Simulation summary

| crystal | symmetry | system | functional | result |
|---|---|---|---|---|
| YTl2Cs6Te4F23 | #2 | - | r²SCAN+rVV10 | mass density 4.70 g/cc; energy relative to competing phases 107 meV atom⁻¹; crystal binding energy relative to isolated atoms 3.87 eV per atom |
| NpSc3Ba4O12 | #229 | spin-unpolarized | DFT-r2SCAN | mass density 6.29 g/cc; crystal binding energy relative to isolated atoms 6.28 eV per atom; DOS at E_F 0.463 per eV per atom |